crystal	functional	C-H distance in the transition state (breaking bond) [Å]	H-O distance in the transition state (forming bond) [Å]	magnitude of the transition state's imaginary frequency (rigid slab) [cm-1]	net Bader charge on the adsorbate in the transition state [e]	zero-point correction to the forward barrier [eV]
reaction CH3C(O)NCH2* + O* → CH3C(O)NCH* + OH* on the Ru(10-15) surface	rev-vdW-DF2	1.49	1.18	1427	-1.33	-0.15